ordered Rb0.8K0.2H (11-20) surface (No. 166), 4.1 Å thin film | SevenNet-0 (machine-learned potential) | surface energy σ 0.26 J/m²
YInSe3 (R3c), (11-20) surface, 10.6 Å film | vdW-DF-C09 | calculated band gap Eg 1.15 eV
WCr3 (Fm-3m), (110) surface, 8.2 Å film | PBEsol+DMFT | highest long-lived on-site d-electron moment in the paramagnetic (PM) phase 0.520 Bohr magnetons | maximum equal-time d-shell moment 2.202 Bohr magnetons | m*/m_band 1.335
Ga3Al3PAs2Sb3 (No. 8) | MACE-MPA-0 (machine-learned potential) | atomic volume 26.0 Å3/atom
CuBaSi (100) surface (No. 129), 10.4 Å thin film | rVV10 (remark: doubtful: it includes the strain energy of another functional's geometry) | surface energy σ 0.75 J/m²
Al5InP4Sb2 (No. 156), neutral In-on-P antisite (In_{P}) (site 4 of 4), 48-atom supercell | PBEsol | D(E) averaged from about 0.4 eV below to about 0.4 eV above EF 0.158 states/eV per atom
Mo5V4 (No. 12) | r2SCAN | atomic volume 14.5 Å3/atom
Ge3Si8C (No. 8) | HSE06 | D(E) averaged from about 0.4 eV below to about 0.4 eV above EF 0.031 states/eV per atom
Ag3SbF12 (No. 2) | M06-SX | calculated largest gap near EF 1.693 eV | calculated energy gap between occupied and unoccupied states 0.100 eV
YLiB4H16 (No. 111), neutral H monovacancy (V_{H}) (site 1 of 3), 44-atom supercell | GW (G0W0 from r2SCAN) (remark: doubtful) | calculated largest gap near EF 3.992 eV
Hf3STe5 (No. 156), Sb at the Te position (Sb_{Te}) (site 5 of 5), 1/20 substitution | rVV10 | D(E) averaged from about 0.4 eV below to about 0.4 eV above EF 0.264 states/eV per atom
Co8W (001) surface (No. 139), 3.5 Å thin film | PBEsol | surface energy σ 3.11 J/m²